## a-In-Zn-O (cation ratio In:Zn = 2:1), In atom (neighbours O at 2.12, 2.20, 2.22, 2.26 and 2.44 Å; H at 1.81 Å; nearest metal Zn at 3.19 Å; 1.8 Å from the defect) at interstitial H (charge -1; as H on metal; nearest metals In at 1.8 Å, Zn at 2.2 Å, Zn at 2.5 Å, In at 2.7 Å and In at 3.0 Å)
LAK ΔSCF on r2SCAN geometries results
remark: not checked against measurements; a learned potential made the glass; usually not the lowest form at this charge; includes a lasting rearrangement of the glass; without the cell's charged background, about 0.2 eV higher per unit of positive charge
EB(In 3d) − ⟨EB(In 3d, defect-free film)⟩: -0.26 eV

## non-crystalline In2O3, In atom (with a share of the trapped electrons; neighbours O at 2.09, 2.14, 2.21 and 2.22 Å; nearest metal In at 3.16 Å; 4.34 Å from the defect) at interstitial H (charge -1; as a hydroxyl; nearest metals In at 2.5 Å, In at 2.7 Å, In at 2.8 Å, In at 2.9 Å and In at 2.9 Å)
LAK ΔSCF on r2SCAN geometries results
remark: not checked against measurements; a learned potential made the glass; it may ionize in a larger cell; metals trap two of the electrons, and in HSE06 such forms are almost never as stable as charge +1; includes a lasting rearrangement of the glass; without the cell's charged background, about 0.2 eV higher per unit of positive charge
EB(In 3d) − ⟨EB(In 3d, defect-free film)⟩: -0.38 eV